CuBC4N4 (space group P-43m), +2% (110) biaxial strain | HSE06+BSE | ground-state direct-exciton binding energy: 1.601 eV | energy of the lowest optically active exciton: 3.308 eV | n at 589 nm including e–h interaction: 1.917
C2H18ZnN2O12S2 (space group P-1), at 1 GPa | DD-RSH-CAM+SOC | computed band-gap energy: 10.44 eV
BaNbS3 (space group Pm-3m) | MS-PBEl | computed band-gap energy: 0.00 eV
BaFeCoO6 (space group P312), at 1.5 GPa | CHGNet 0.3.0 (machine-learned potential) | C44: 25.80 GPa | Poisson's ratio (Hill): 0.390 | polycrystalline P-wave velocity: 4.839 km/s | transverse elastic wave velocity in the polycrystal: 2.059 km/s | θD from the mean sound velocity: 289.9 K
Pt2Ni (space group Immm), spins alternating (001) planes | PBEsol | volume per atom: 13.6 Å³ per atom
VCuCd2 (space group P4/mmm), same cell size and shape as VCuGa2 | N12 (remark: doubtful: a control may not isolate what it is meant to, or may not be quite as described) | arithmetic mean of the Voigt and Reuss shear moduli: 73.35 GPa | polycrystalline Young's modulus (Hill): 201.8 GPa | C11: 327.2 GPa | C12: 227.4 GPa | C13: 258.2 GPa | C33: 293.8 GPa
Rb2GeSb2 (space group Ibam) | PBEsol | K0: 16 GPa
Cd2Si2Sb3P (space group C2) | r²SCAN | directional harmonic mean hole mass ⟨1/mh*⟩⁻¹: 0.136 m0